Simulation summary

According to DFT (PBEsol), Pd at the Σ3 (112)[1-10] symmetric tilt grain boundary in bcc Mo (one solute atom per 0.73 nm²) (remark: the same calculation in r2SCAN missed its lab check) has a minimum segregation energy over all sites, relative to a substitutional site in bulk Mo (negative if bound) of -0.50 eV.